First-principles data

At the BEEF-vdW level, BiCa2Sb2 (space group No. 71) shows a formation energy per atom of -0.67 eV/atom.

According to PBEsol, SiSSe (space group No. 24) has a formation energy per atom of -0.53 eV/atom.